First-principles data

Crystal  Symmetry  Case  Theory  Result
diamond cubic Si  Fd-3m  Al on Si's site next to C on Si's site  HSE  binding energy (energy released on pairing) for (Al_Si–C_Si)¹⁻ from Al_Si¹⁻ + C_Si⁰ 0.71 eV
BN  F-43m  pair made of Be on the B site and C on the B site (Be_B–C_B)  PBE0  ε(0/2-) − E_v 6.04 eV
SrGd₂O₄  Pnma  paired Gd-on-Sr and Sr-on-Gd antisites, charge: 0  r²SCAN  E_f (close antisite pair) 1.03 eV
Sr₃Ga₂O₆  I4/mmm  N on the O site (N_O), 8g position, fractional coordinates 0, 0.5, 0.08, growth environment where the defect forms most readily  r2SCAN with HSE06 band edges  E_form (E_F at midgap) 2.09 eV
ordered Mg₀.₅Zn₀.₅Se  Pmc2₁  Mg-site vacancy (V_Mg)  r2SCAN+rVV10 with HSE06 band edges  emission FWHM at 300 K for electron capture in charge state -1 0.36 eV
C14 YOs₂  -  (10-11) surface, terminated by half a plane of Os over YOs  r²SCAN  work function Φ 3.27 eV
EuOBr  P4/nmm  Br diffusion via vacancies, path: the easiest  r2SCAN+rVV10 on a learned potential's paths  migration barrier 0.69 eV
NbSbF₁₀  P-1  neutral F-site vacancy (V_F), 2i, frac. coords. 0.48 0.7 0.52, μ_F at the F-rich limit  r2SCAN+rVV10  formation energy E_f 3.94 eV